Simulation summary

m-ZrO<sub>2</sub>, La<sub>Zr</sub> center | HSE06 (remark: the host may rearrange around La_Zr(+2); shallow levels aren't counted) | maximum stable charge: 2 e
hexagonal GaN, (Fe<sub>Ga</sub>–Cd<sub>Ga</sub>) defect complex | HSE06 (remark: shallow levels aren't counted) | maximum stable charge: 1 e | q<sub>min</sub> (most negative stable charge): -1 e
monoclinic HfO<sub>2</sub>, (N<sub>i</sub>–N<sub>i</sub>) defect complex | HSE06 (remark: N_i–N_i(+6) may not be converged; shallow levels aren't counted) | maximum stable charge: 6 e
theta-Al<sub>2</sub>O<sub>3</sub> [C2/m], (H<sub>i</sub>–Si<sub>Al</sub>) defect complex | HSE06 (remark: shallow levels aren't counted) | maximum stable charge: 2 e | q<sub>min</sub> (most negative stable charge): 0 e